Simulation summary

1. CaSc$_2$Te$_4$ (I422, tetragonal): r2SCAN+rVV10 atomic volume 34 A^3/atom